Computed values

single-layer WS2, one impact of a neutral 25 eV H atom, incident along the normal, on a line that passes 0.49 Å from S at the top and 1.42 Å from W 1.6 Å below the top, slab at 0 K, depths below the host's highest atom, negative above it by r2SCAN molecular dynamics (remark: the pseudopotentials make the closest collision's repulsion too low; one trajectory, not a mean) -> slab kinetic energy at 72.7 fs 5.85 eV, slab kinetic energy at 565.3 fs 4.76 eV
Cl-terminated Si0.5Ge0.5(100)-(2×1) (one Cl per dimer atom), one impact of a neutral 15 eV Ar atom, incident along the normal, aimed at a point 0.1 Å from the highest atom, which is Cl, on a line that passes 0.10 Å from Cl 2.0 Å above the top and 0.75 Å from Ge at the top, slab at 0 K, depths below the host's highest atom, negative above it by r2SCAN molecular dynamics (remark: one trajectory, not a mean) -> slab kinetic energy at 81 fs 8.22 eV, slab kinetic energy at 123 fs 4.12 eV, slab kinetic energy at 501 fs 4.86 eV